First-principles data

PBEsol+U predicts that BaEuTi2O6 (barium europium titanium oxide) [I-42m, no. 121] (remark: doubtful: it includes the strain energy of another functional's geometry) has an energy of mixing from EuTiO3 and BaTiO3 in the I4/mcm structure of 10.62 meV/atom.